the dissociation of an isolated ReOBr molecule into ReBr and O⁻ upon capture of a free electron was studied in PBE0-D3(BJ)//ωB97X-D3(BJ) (remark: not checked against measurements; includes a large, rough spin-orbit shift; a ground state's spin is unsure), where its thermochemical threshold energy at 0 K equals 5.18 eV.
the isolated neutral Al–S diatomic system (lowest electronic state found, head-on collision, by centre-of-mass energy) was studied in scalar-relativistic LDA (remark: not checked against measurements), where its distance of closest approach (at 1000 eV) equals 0.402 Å and its distance of closest approach (at 3000 eV) equals 0.2433 Å.
dissociative electron attachment to gas-phase CH2=CHCN giving H⁻ + CH2CCN (parent molecule: acrylonitrile) was studied in ωB97M-V//ωB97X-D3(BJ) (remark: not checked against measurements), where its thermochemical threshold energy at 0 K equals 3.73 eV.
Within DFT-r2SCAN, an As_Se center in ordered ZnSe0.25S0.75 (space group P-43m) (an ordered alloy) is found to have a distance from the As atom to its nearest neighbour, Zn (charge 0) of 2.38 Å and a displacement of the As atom from the lattice site (charge 0) of 0.05 Å.
SiH2I2(a) → SiH2I(a) + I(a) on the Si-terminated (110) face of Mo3Si was studied in harmonic transition-state theory on RPBE//rev-vdW-DF2 (remark: it probably has a faster way to split), where its log10 of the forward rate constant in s⁻¹ (200 °C) equals 10.6, its log10 of the forward rate constant in s⁻¹ (300 °C) equals 11.0, its log10 of the forward rate constant in s⁻¹ (400 °C) equals 11.2, its log10 of the backward rate constant in s⁻¹ (300 °C, per site at unit coverages) equals 10.0 and its log10 of the reaction probability per collision from the gas (300 °C) equals 0.0.
Ir (space group Fm-3m) (in tension along [100], other stresses relaxed) was studied in DFT-r2SCAN (remark: past the first instability in r2SCAN), where its transverse strain (perpendicular to the load and to [010], at 12.5% tensile strain) equals -2.8 %, its transverse strain (perpendicular to the load and to [010], at 15% tensile strain) equals -3.3 %, its transverse strain (perpendicular to the load and to [010], at 17.5% tensile strain) equals -3.8 %, its transverse strain (perpendicular to the load and to [010], at 20% tensile strain) equals -4.3 %, its transverse strain (perpendicular to the load and to [010], at 22.5% tensile strain) equals -4.7 % and its transverse strain (perpendicular to the load and to [010], at 25% tensile strain) equals -5.1 %.
the surface reaction CHOH(a) → HCO(a) + H(a) on the Si termination of hexagonal MoSi2(10-11) was studied in r2SCAN+rVV10//rev-vdW-DF2 (remark: not checked against measurements), where its reaction energy (each species adsorbed separately) equals -0.84 eV.
Within LAK on r2SCAN geometries, a Zn atom (bonded to 3 O; to 4 O without the defect; 1.50 Å from the defect) at an O vacancy (charge 0; the missing O was bonded to 1 Ga and 3 Zn; nearest metals Zn at 1.5 Å, Ga at 1.7 Å, Zn at 1.8 Å, Zn at 2.5 Å and Ga at 3.3 Å) in amorphous gallium zinc oxide with an atomic Ga:Zn ratio of 1:1 (remark: such values missed their lab check; a learned potential made the glass) is found to have a quadrupole coupling C_Q of ⁶⁷Zn of 17.1 MHz.
Within r2SCAN ΔSCF on r2SCAN+rVV10 geometries, an N atom (bonded to 2 C and Hf, and to Ru of the surface; one of 3 alike) of intact adsorbed Hf(NMe2)4 on bare Ru(0001) (coverage 0.99 per nm²) (remark: its lab check passed, but had no case like this) is found to have a core-level N 1s binding energy (from the Fermi level, calibrated to one measured line) of 398.69 eV.
Rh adatom on free-standing graphene with a divacancy having 4 edge C atoms substituted by N (where it lands) was studied in r2SCAN+rVV10 (remark: the spin state depends on the k-mesh), where its Hirshfeld moment of Rh equals 0.00 μB and its net spin moment equals 0 μB.
Within DFT-HSE06, a Zn_Si center in Si2N2O (space group Cmc21) (net spin 3 μB at charge +1 and 2 μB at charge 0, in a metastable form at charge 0) (remark: the spin is unsure) is found to have a mass-weighted displacement ΔQ between the charge states (+1/0) of 1.22 amu^½ Å and a largest displacement of an atom between the charge states (+1/0) of 0.13 Å.
Within DFT-PBEsol, the band of the C-H stretch of CH3 bonded to Si (one mode per cell) on amorphous SiO2 with 4.1 Si-CH3 per nm² (1.5 nm² cell) (remark: one small patch, and a learned potential made the glass) is found to have a mean length of the stretching bonds of 1.091 Å.
Within RPBE, the Σ31 (7-32)[11-2] symmetric tilt grain boundary in CsCl-type NiAl (remark: not checked against measurements; a lower structure may exist; the cut leaves faces that lie above the crystal's plain ones) is found to have a work of separation of 2.89 J/m².
a Si dangling bond (backed by three Si) with added H near the interface of SiO2 on Si(001) (0.8 Å into the Si from interface 2) was studied in HISS (remark: one site in one model; a lower structure may be missing; the same calculation in HSE06 missed its lab check), where its binding energy (positive if bound) relative to a free H atom (charge 0 before and after) equals 3.48 eV, its binding energy (positive if bound) relative to a free H atom (Fermi level at the VBM of Si) equals 3.48 eV, its binding energy (positive if bound) relative to a free H atom (Fermi level at mid-gap of Si) equals 3.48 eV and its binding energy (positive if bound) relative to a free H atom (Fermi level at the CBM of Si) equals 3.22 eV.
Within DFT-r2SCAN, an O atom (bonded to 2 Ga and 1 Zn at 1.82 to 2.12 Å) in amorphous Ga-Zn oxide (Ga:Zn = 5:1) (defect-free, quenched sample 1) (remark: such values missed their lab check; a learned potential made the glass) is found to have a quadrupole coupling C_Q of ¹⁷O of 5.27 MHz and a field-gradient asymmetry η of 0.64.
An O atom (bonded to 1 Ga and 2 Zn; 3.71 Å from the defect) at an O vacancy holding one H (charge -1; as H on metal; the missing O was bonded to 2 In and 2 Zn; nearest metals In at 1.7 Å, Zn at 1.9 Å, Zn at 2.0 Å, Zn at 2.6 Å and Zn at 3.3 Å) in amorphous In-Ga-Zn-O (In:Ga:Zn = 1:1:2) was studied in LAK on r2SCAN geometries (remark: such values missed their lab check; a learned potential made the glass; it may ionize in a larger cell; metals trap two of the electrons, and in HSE06 such forms are almost never as stable as charge +1; includes a lasting rearrangement of the glass), where its quadrupole coupling C_Q of ¹⁷O equals 4.01 MHz.
V_O in a-In-Ga-O (In:Ga = 3:1) (Fermi level at the conduction band minimum, against ½O2) was studied in DFT-HSE06 (remark: a learned potential made the glass; not checked against measurements; some of its traps are shallow in r2SCAN, and may ionise in a larger cell), where its standard deviation over sites of the formation energy (charge 0) equals 0.41 eV.
the isolated neutral Rh–W diatomic system (lowest electronic state found, classical scattering by the repulsive part of the potential, by centre-of-mass energy) was studied in scalar-relativistic CCSD(T) (remark: not checked against measurements; less sure, as one determinant describes the pair poorly), where its momentum-transfer cross section (at 300 eV) equals 3.24 Å², its momentum-transfer cross section (at 1000 eV) equals 1.95 Å² and its momentum-transfer cross section (at 3000 eV) equals 1.10 Å².
an antiparallel bilayer of GaSe-type AlTe on InSe sliding from AbbA BaaB to AbbA CbbC stacking (sites lettered from the bottom, anions in capitals, strained to a common lattice) was studied in DFT (LDA) (remark: not checked against measurements), where its lattice constant equals 3.989 Å, its change in the electrostatic potential step (vacuum above minus below) equals 28.2 mV, its switchable 2D polarization (half the magnitude of the change in the vertical dipole per area) equals 0.125 pC/m, its sliding barrier (out of AbbA CbbC stacking) equals 21.29 meV per unit cell, its sliding barrier per area (out of AbbA CbbC stacking) equals 1.545 meV/Å² and its sliding barrier (out of AbbA BaaB stacking) equals 17.70 meV per unit cell.
Within HSE06 on r2SCAN geometries, a Zn atom (bonded to 5 O; 2.58 Å from the defect) at interstitial H (charge -1; as a hydroxyl; nearest metals Zn at 2.5 Å, Zn at 2.5 Å, Zn at 2.6 Å, In at 2.6 Å and In at 2.6 Å) in amorphous In-Zn oxide (In:Zn = 1:1) (remark: such values missed their lab check; a learned potential made the glass; metals trap two of the electrons, and in HSE06 such forms are almost never as stable as charge +1) is found to have a quadrupole coupling C_Q of ⁶⁷Zn of -10.5 MHz.
The reaction PH3(g) → PH2* + H* (dissociative adsorption) at the two atoms of one dimer (bare Si and bare Si) on clean Si(001)-(2×1) with a single substitutional As in the top layer, at the nearest equivalent site not directly bonded to the reaction site (2.36 nm² cell) was studied in transition-state theory on RPBE//r2SCAN+rVV10 (remark: r2SCAN+rVV10 missed its lab check on barriers), where its log10 of the rate of crossing the barrier in s⁻¹ (from the gas at 1 Torr, per free site, 600 °C) equals 2.2, its log10 of the rate of crossing the barrier in s⁻¹ (from the gas at 1 Torr, per free site, 800 °C) equals 2.3 and its log10 of the rate of crossing the barrier in s⁻¹ (from the gas at 1 Torr, per free site, 1000 °C) equals 2.4.
The (Mg_Ga + v_O) complex in beta-Ga2O3 (charge 0, spin 1/2, on the O site with 3 Ga at a mean 1.91 Å and the Ga site with 6 O at a mean 2.00 Å, about C1 symmetry, nucleus: O with 3 Ga at 1.84 to 1.95 Å, 1.84 Å from the atom with the most spin) was studied in r2SCAN on HSE06 geometries (remark: this charge is never the stable one; in a test radical the isotropic part was over 25% off the all-electron value), where its isotropic ¹⁷O hyperfine coupling a equals -49.4 MHz and its axial ¹⁷O hyperfine coupling b (A∥ = a + 2b) equals -10.4 MHz.
A surface Rh atom (bonded to 9 Rh, and to O of the adsorbate; 0.1 Å above the adsorbate-free surface's top heavy atom) beside the adsorbed product of the step W(CO)5* → W(CO)4* + CO* (earlier: W(CO)6 dissociates at its bond to CO) on bare Rh(111) (coverage 1.01 per nm²) was studied in RPBE ΔSCF on r2SCAN+rVV10 geometries (remark: its lab check passed, but had no case like this; the product may have lower forms), where its core-level Rh 3d5/2 binding energy (from the Fermi level, calibrated to one measured line) equals 306.80 eV and its core-level Rh 3d5/2 binding-energy shift (relative to the substrate's own line) equals -0.42 eV.
Within G0W0@r2SCAN + r2SCAN relaxation energies, Sn on Hf's site in HfO2 (space group Pca21) (remark: the host's gap may be too narrow; the carriers probably lie mostly on the host's atoms; not converged with the cell's size; not checked against measurements) is found to have a transition level above valence band (0/-2) of 4.49 eV.